First-principles data

When Ru substituting for Co (site 3 of 3) in WCo3 [I4/mmm] (1 in 24) is calculated with GGA-PBEsol, the average DOS within approximately ±0.4 eV of the Fermi level is 1.011 states/eV per atom, the maximum local spin moment is 0.000 μ_B and the degree of spin polarisation around E_F is -0.82 %.
When V2IrC [R3m] is calculated with r²SCAN, the a-axis lattice constant is 2.840 angstrom, the unit cell dimension c is 19.56 angstrom, the calculated density is 11.16 g/cm³, the mean nearest-neighbour distance is 2.160 angstrom and the minimum interatomic distance is 1.994 angstrom.
When the neutral point defect S_Pb (site 1 of 7) in Pb7SSe2Te4 [P1] (28-atom supercell, referenced to the pure elements) is calculated with LDA, the formation energy is 1.71 eV.
When a (10-10) film of Hf2Si (about 12 Å thick, with Ta for the outermost Hf) is calculated with GGA-PBEsol, the average DOS within approximately ±0.2 eV of the Fermi level is 0.823 states/eV per atom.
When a 2D slab of SnZnSe2 [P63mc] (1L nanosheet) is calculated with HISS (remark: doubtful), the VBM depth below vacuum is 7.16 eV.
We ran r2SCAN+rVV10 on KInS [Cmcm] and found that its atomic volume is 29.0 A^3/atom.
When Hg substituting for Cd (next to 4 Se) in Cd3Zn2Se2Te3 [Cm] (1 in 9) is calculated with r2SCAN+D4 (remark: doubtful: it includes the strain energy of another functional's geometry), the substitution energy E_sub is 1.02 eV.
When the (110) surface of HfTa2Mn3 [P4/mmm] (6.5 Å film) is calculated with r2SCAN+rVV10, the average DOS within approximately ±0.2 eV of the Fermi level is 0.676 states/eV per atom, the degree of spin polarisation around E_F is -20.60 % and the maximum local spin moment is 2.873 μ_B.